r2SCAN+D3 run on LiNH2 (space group Pnma) finished: magnetic moment = 0.00 μB/atom
PBEsol run on LaCl (space group P63/mmc) finished: phonon-limited resistivity at 300 K along the best direction = 11.69 μΩ cm, ratio of the highest to the lowest resistivity by direction = 18.87, resistivity at 300 K of a square wire 8 nm wide = 20.2 μΩ cm
r2SCAN run on Al4CrO5(OH)5 (space group Cm) finished: formation energy = -2.36 eV/atom
r2SCAN+rVV10 run on Pt2AgH (space group P-3m1) finished: volume = 12.4 Å³/atom
GW (G0W0@r2SCAN) run on RbKNa2Br4 (space group R-3m), start: r²SCAN finished: calculated band gap = 7.22 eV
r2SCAN run on K3V(O2)4 (space group I-42m) finished: magnetic moment = 0.00 μB/atom
HSE06, of the electrons alone, at long wavelengths run on KBiTi2O6 (space group C2/m) finished: birefringence = 0.664, refractive index = 1.966
r2SCAN run on ThIr3 (space group Pm-3m) finished: volume = 17.6 Å³/atom
r2SCAN, averaged at 300 K run on RaCd2As2 (space group I4/mmm) finished: mean hole mass = 0.21 mₑ
HSE06, of the electrons alone, at long wavelengths run on tetragonal BaC2 finished: birefringence = 0.120, refractive index = 1.796
r2SCAN run on CsSbO2 (space group C2/c) finished: electronic permittivity by r2SCAN = 3.36
PBEsol run on Na5Sb2H (space group P4mm) finished: formation energy = -0.33 eV/atom
HSE06 run on NaAgTe (space group Pnma) finished: calculated band gap = 1.20 eV
r2SCAN run on CaI2 (space group P-3m1) finished: electronic permittivity by r2SCAN = 3.57
r2SCAN run on Lu3MgRu2 (space group P4/mmm) finished: formation energy = -0.42 eV/atom
r2SCAN+rVV10 run on Y2PPo (space group R-3m) finished: magnetic moment = 0.00 μB/atom
Boltzmann equation in r2SCAN run on CaSc2S4 (space group C2/m), temperature: 300 finished: mean lattice thermal conductivity at 300 K by the Boltzmann equation in r2SCAN = 4.51 W/(m K), lattice thermal conductivity in r2SCAN at 300 K in the worst direction = 1.96 W/(m K), ratio of the lattice thermal conductivity in r2SCAN at 300 K in the best direction to that in the worst = 3.5, mean width of the phonons, as a share of their frequency, in r2SCAN at 300 K = 1.3 %, share of the lattice thermal conductivity that is tunnelling between modes at 300 K by the Boltzmann equation in r2SCAN = 6 %
r2SCAN, Reuss's bound at 300 K run on half-Heusler MgNiSb (space group F-43m) finished: Reuss bulk modulus at 300 K by r2SCAN = 87.2 GPa
HSE06 run on α-PbSnF4 (space group P4/nmm) finished: calculated band gap = 4.24 eV [lab value: PbSnF4 (fluorite, Fm-3m): band gap = 3.5 eV (quenched to room temperature)]
r2SCAN run on VSi (space group P2_13) finished: magnetic moment = 0.00 μB/atom
r2SCAN run on CaTiO3 (space group R3c) finished: electronic permittivity = 5.22, lowest optical vibration at Γ = 108 cm⁻¹, highest vibration at Γ, with the longitudinal shift = 831 cm⁻¹, lowest polar vibration = 108 cm⁻¹, static birefringence = 1.12 [lab value: CaTiO3 (Pnma): electronic permittivity = 6 (300 K)]
r2SCAN+rVV10 run on AgIn4 (space group P4/mcc) finished: magnetic moment = 0.00 μB/atom
an optimally tuned hybrid with spin-orbit coupling run on ZnMoN2 (space group P6_3/mmc) finished: calculated band gap = 0.87 eV
HSE06 run on Cs2GeP2 (space group Ibam) finished: calculated least direct gap = 2.40 eV